DFT results

Crystal & Symmetry & System & Functional & Remark & Result \\
\hline
zinc-blende GaAs & F-43m & interstitial Au, charge +1 & DFT (r2SCAN) & - & Ga Bader charge averaged over 2 atoms located 2.5 Å from the center of the defect 0.67 e; As Bader charge averaged over 3 atoms located 2.5 Å from the center of the defect -0.58 e; atoms-in-molecules (AIM) charge of one gallium atom 2.6 Å from the defect's center 0.66 e; atoms-in-molecules (AIM) charge of one arsenic atom 3.6 Å from the defect's center -0.66 e; atoms-in-molecules (AIM) charge of one gallium atom 3.6 Å from the defect's center 0.67 e; As Bader charge averaged over 3 atoms located 3.7 Å from the center of the defect -0.65 e \\
monoclinic zirconium dioxide & P2$_{1}$/c, monoclinic & complex formed by Nb on the Zr site and Sr on the Zr site, ground-state configuration in each charge state & DD-r2SCAN & its two charges lie on unlike sites or axes; not checked against measurements & charge-state transition level (2-/1-) referenced to the VBM 4.58 eV; pressure coefficient of ε(-1/-2) − E$_{V}$ 14 meV/GPa; pressure coefficient of the energy separation from the (-1/-2) level up to the CBM -12 meV/GPa \\
iridium oxide & P4$_{2}$/mnm, tetragonal & Mo in solid solution, chemical potentials bounded by the elemental phases or spontaneous vacancy formation, competing compounds not considered & PBEsol on r2SCAN geometries & the same calculation in r2SCAN missed its lab check; this route is in doubt & Q (V_Ir mechanism, equilibrium, Ir-rich, from the most stable site) 6.79 eV; activation energy for Ir-vacancy-mediated diffusion at equilibrium under O-rich conditions, referenced to the most stable site 4.14 eV \\
zinc-blende boron nitride & - & Co on the B site, charge +1, spin 1/2, about Cs symmetry, nucleus: B with 4 N at 1.55 to 1.56 Å, 2.64 Å from the atom with the most spin, mean of 2 alike & hybrid DFT (HSE06) & in a test radical the isotropic part was over 25% off the all-electron value & a$_{iso}$(¹¹B) 6.16 MHz; dipolar hyperfine coupling T of ¹¹B (A∥ = a$_{iso}$ + 2T) 1.33 MHz \\
hydroxylated anatase TiO$_{2}$(001) at a terminal OH coverage of 4.7 nm⁻² & - & surface Ti atom (bonded to 4 O, and to O of the adsorbate; 1.6 Å below the adsorbate-free surface's top heavy atom) beside intact adsorbed butanal, at a coverage of 0.78/nm² & r2SCAN ΔSCF on r2SCAN+rVV10 geometries & the real surface's full reconstruction is left out; at best metastable, as a reacted form is lower; a bond of the surface opens; less sure for a transition metal in a compound & ΔBE(Ti 2p3/2) vs. the substrate peak -0.35 eV; ΔBE_initial(Ti 2p3/2) vs. substrate peak -0.61 eV; screening component of the substrate-referenced titanium 2p3/2 binding-energy shift 0.26 eV \\
α-cristobalite SiO2(101) with 4.9 single silanols per nm² & - & Ru atom (in HORu; bonded to O, and to 2 O of the surface) of the adsorbed product of the step O-Ru(EtCp)* + H2O + H2O → O-Ru(OH)* + EtCpH + H2O (earlier: Ru(EtCp)(dmpd) binds at O-H and loses dmpd as Hdmpd; dmpd = 2,4-dimethylpentadienyl), coverage 0.61 per nm² & r2SCAN ΔSCF on r2SCAN+rVV10 geometries & not checked against measurements; the product may have lower forms; less sure, as electrons probably drifted into a level that the hole pulls down; about the mean of a spin-split line; functionals disagree widely; less sure for a transition metal in a compound & core-level Ru 3d5/2 binding-energy shift (relative to Ru bonded to 10 C in gaseous Ru(EtCp)(dmpd)) 3.37 eV; final-state (screening) part of the Ru 3d5/2 shift (relative to Ru bonded to 10 C in gaseous Ru(EtCp)(dmpd)) 0.65 eV \\
the reaction SiH2Cl2* → SiHCl2* + H* on Ni/Si-terminated NiSi(111) precovered with 0.6 iPr-dad per nm² & - & 1.54 nm² cell, iPr-dad: 1,4-diisopropyl-1,4-diazabutadiene & harmonic transition-state theory on RPBE//rev-vdW-DF2 & the reactant is unbound in this method, so this means little & log10 of the rate constant of the forward reaction in s⁻¹ at 200 °C 6.5; log10 of the rate constant of the forward reaction in s⁻¹ at 300 °C 7.4; log10 of the rate constant of the forward reaction in s⁻¹ at 400 °C 8.0 \\
gaseous YH(NEtMe)2 & - & name: bis(ethylmethylamido)hydridoyttrium & ωB97M-V//ωB97X-D3(BJ) & - & E(cation, rearranged minimum) − E(cation, neutral geometry) -0.68 eV; change in anion energy upon geometry optimization from the neutral structure -0.25 eV \\